Q: What does transition-state theory on optB88-vdW//r2SCAN+rVV10 give for the reaction O-H* + Ru(EtCp)2 → O-Ru(EtCp)* + EtCpH (Ru(EtCp)2 = bis(ethylcyclopentadienyl)ruthenium) on methyl-terminated amorphous SiO$_2$ with residual OH (2.8 Si-CH$_3$ and 1.4 OH per nm²), a model of SiOCH (1.45 nm² supercell, gas pressure 10 Pa) (remark: r2SCAN+rVV10 missed its lab check on sticking probabilities; a higher saddle may lie on the way; one patch of a glass that a learned potential made; the slab may have a lower form)?
A: The Arrhenius activation energy of the reaction from the adsorbed state at 250 °C is 1.77 eV, the log10[k(250 °C)/s⁻¹] for the adsorbed precursor state reacting is -4.9, the common logarithm of the rate coefficient for the reverse process (per second) at 250 °C is 6.0 and the log10 of the site-normalized forward reaction rate in s⁻¹ at 250 °C, treating the reaction as irreversible is -8.5.

Q: What does transition-state theory on r2SCAN+rVV10 give for the reaction [C5H7O2]* + RuO4 → [C5H7O2]O2RuO2* at a full inhibitor layer of acetylacetone (enol) (bound by Hacac + NH2* → C5H7O2* + NH3; 3.4 per nm²) on amorphous Si3N4 with 4.3 NH2 and 4.3 NH per nm² (1.16 nm² cell, gas at 10 Pa) (remark: not checked against measurements; its edge-sharing tetrahedra may be unusually reactive; one patch of a glass that a learned potential made; the slab has a lower form; with estimated vibrations)?
A: The Arrhenius activation energy of the reaction from the adsorbed state at 250 °C is 0.16 eV, the log10(A / s⁻¹) for the reaction from the adsorbed state at 250 °C is 11.8, the log10[k(250 °C)/s⁻¹] for the adsorbed precursor state reacting is 10.3, the common logarithm of the rate coefficient for the reverse process (per second) at 250 °C is -2.0 and the log10 of the site-normalized forward reaction rate in s⁻¹ at 250 °C, treating the reaction as irreversible is 2.8.

Q: What does transition-state theory on optB88-vdW//r2SCAN+rVV10 give for the reaction Ru(EtCp)2 → C14H17Ru* + H* (by C-H scission; Ru(EtCp)2 = bis(ethylcyclopentadienyl)ruthenium) at a full inhibitor layer of bis(dimethylamino)dimethylsilane (bound by SiMe2(NMe2)2 → SiC4H12N* + C2H6N*; 1.3 per nm²) on bare (110) face of tungsten (1.48 nm² supercell, gas pressure 10 Pa) (remark: not checked against measurements; an unconfirmed saddle; the inhibitors move aside, over an unknown barrier; with estimated vibrations)?
A: The Arrhenius activation energy of the reaction from the adsorbed state at 250 °C is 1.25 eV, the log10[k(250 °C)/s⁻¹] for the adsorbed precursor state reacting is 0.6, the common logarithm of the rate coefficient for the reverse process (per second) at 250 °C is 4.9 and the log10 of the reactive sticking coefficient at 250 °C is -10.0.